First-principles data

compound & symmetry & case & method & remark & result \\
\hline
a single Nb adatom on two layers of pseudomorphic Nb on Ta(110) & - & - & transition-state theory on PBEsol with r2SCAN+rVV10's prefactor & not checked against measurements; functionals disagree on its spin; the added element's arrangement is assumed & rate per path of hopping in the easiest direction (25 °C) 6.9e+07 s⁻¹; rate per path of hopping in the easiest direction (100 °C) 5.3e+08 s⁻¹; rate per path of hopping in the easiest direction (250 °C) 5.3e+09 s⁻¹; rate per path of hopping in the easiest direction (400 °C) 1.9e+10 s⁻¹ \\
CH$_3$F adsorbed on the Al-terminated (110) surface of γ-TiAl & - & - & detailed balance with unit sticking on optB88-vdW//rev-vdW-DF2 & the same calculation in rev-vdW-DF2 missed its lab check on binding energies & log10 of the desorption rate constant in s⁻¹ (200 °C) 11.8; log10 of the desorption rate constant in s⁻¹ (300 °C) 12.2; log10 of the desorption rate constant in s⁻¹ (400 °C) 12.4 \\
reaction chain-C6* → CCCCC* + C* on Al/Sc-terminated Al3Sc(111) & - & chain-C6: a chain of bare carbon atoms & harmonic transition-state theory on optB88-vdW//rev-vdW-DF2 & the same calculation in rev-vdW-DF2 missed its lab check on barriers; an adsorbed atom has sunk below the surface; the surface itself rearranges & log10 of the backward rate constant in s⁻¹ (300 °C, per site at unit coverages) -2.6 \\
isolated neutral Sb–Xe diatomic system & - & zero of energy at infinitely separated atoms, lowest electronic state obtained & scalar-relativistic ωB97M-V & not checked against measurements & interaction energy (0.8 Å apart) 792.4 eV; interaction energy (0.9 Å apart) 507.5 eV; interaction energy (1 Å apart) 328.0 eV; interaction energy (1.1 Å apart) 217.0 eV; interaction energy (1.2 Å apart) 147.6 eV; interaction energy (1.3 Å apart) 102.7 eV \\
hydroxylated α-cristobalite SiO$_2$(101) with 4.9 single silanols per nm² & - & reaction O-SiH2(NHtBu)* + NH3 → O-SiH2(NH2)* + tBuNH2 (co-reactant's ligand exchange; following O-H* + SiH2(NHtBu)2 → O-SiH2(NHtBu)* + tBuNH2; the grafted Si is bonded to one O of the surface), 1.63 nm² surface cell & rev-vdW-DF2//r2SCAN+rVV10 & r2SCAN+rVV10 missed its lab check on barriers; a higher saddle may lie on the way; a lower path may exist & activation barrier (from the adsorbed state) 0.87 eV; transition-state energy (relative to the separated reactants) 0.22 eV; overall barrier (largest rise from any state to a later one, desorption included) 1.07 eV \\
the gas-phase reaction Ge2H6 + HF → GeH2(GeH3)F + H2 & - & - & transition-state theory on ωB97M-V//PBE0-D3(BJ) & not checked against measurements; the barrier from the reactants' complex may be much higher & log10 of the rate per molecule in s⁻¹ under 100 Pa of the co-reactant (200 °C) -13.2; log10 of the rate per molecule in s⁻¹ under 100 Pa of the co-reactant (300 °C) -10.2; log10 of the rate per molecule in s⁻¹ under 100 Pa of the co-reactant (400 °C) -8.1 \\
gaseous [LiI]2 & - & name: lithium iodide dimer & ωB97M-V without VV10//ωB97X-D3(BJ) & not checked against measurements & mean static electronic polarizability 13.6 Å³ \\
low-density non-crystalline InGaZnO$_4$ (mass density 4.75 g/cm³) & - & Zn atom (bonded to 4 O at 1.90 to 2.07 Å), quenched, defect-free, sample ID 5 & LAK on r2SCAN geometries & such values missed their lab check; a learned potential made the glass & quadrupole coupling C_Q of ⁶⁷Zn -22.3 MHz \\
Ru2Al3 & I4/mmm & randomly placed Al vacancies, 6.0 per 100 lattice sites, or 10% of the Al sites & LDA on PBEsol geometries & - & density of states at the Fermi level 0.51 states/(eV atom) \\
beta-trisilicon tetranitride & - & vacancy on the N sublattice, charge 0, spin 1/2, on the N site with 3 Si at a mean 1.73 Å, about Cs symmetry, nucleus: Si with 3 N at 1.73 to 1.74 Å, with the most spin & r2SCAN on HSE06 geometries & - & net spin on the atom (in its Voronoi cell) 0.447 electrons \\
formation of CH$_3$COOH and GeHF(OH)(GeH$_3$) from CH$_3$C(O)OOH and GeH$_2$F(GeH$_3$) in aqueous solution & - & solutes in molecular (undissociated) form, 1 M in pure water, implicit solvation only & ωB97M-V/C-PCM//B3LYP-D4 & checked against only a few measurements & Gibbs energy of reaction at 25 °C -370.3 kJ/mol \\
gas-phase reaction IrI3 → IrI2 + I & - & - & rev-vdW-DF2//PBE0-D3(BJ) & not checked against measurements; a ground state's spin is unsure; spin-orbit coupling is treated only roughly & reaction enthalpy at 298 K 205.8 kJ/mol \\
gaseous Si(CH2SiMe3)(OMe)3 & - & - & PBE0-D3(BJ) & - & dipole moment 1.10 D; HOMO energy -7.81 eV; calculated HOMO-LUMO gap 7.55 eV; zero-point energy 701.6 kJ/mol; standard entropy at 298 K 605 J/(mol K); harmonic wavenumber of the strongest infrared band 1147 cm-1 \\
the aqueous conversion of [Ca(C2H4O7P2)(H2O)4]²⁻ (distorted pentagonal bipyramidal, singlet, ligand bound by 3 phosphoryl O, protonated at alcohol O) to [Ca(C2H4O7P2)(H2O)5]²⁻ (pentagonal bipyramidal, singlet, ligand bound by 2 phosphoryl O, protonated at alcohol O) & - & balanced by liquid water; ligand, in any protonation state: 1-hydroxyethane-1,1-diphosphonate & ωB97M-V/SMD//B3LYP-D4 with no outer waters & not checked against measurements & standard Gibbs energy change at 25 °C 6.1 kJ/mol \\
amorphous 3:1:2 indium-gallium-zinc oxide & - & O atom (bonded to 2 In and 1 Ga; 3.53 Å from the defect) at interstitial H (charge +1; as a hydroxyl; nearest metals Ga at 2.7 Å, In at 2.8 Å, In at 2.8 Å, In at 2.8 Å and Zn at 2.9 Å) & HSE06 on r2SCAN geometries & such values missed their lab check; a learned potential made the glass; includes a lasting rearrangement of the glass & quadrupole coupling C_Q of ¹⁷O 4.56 MHz \\
extra Sb atom in porous organosilicate dielectric (SiCOH) with 2 CH3 : 3 Si & - & averaged over the lowest-energy site in each cell & r²SCAN & not checked against measurements; the glass is a bond-switching model & transition level above valence band (+2/+1) 0.29 eV; transition level above valence band (+1/0) 2.34 eV; transition level above valence band (0/-1) 4.78 eV \\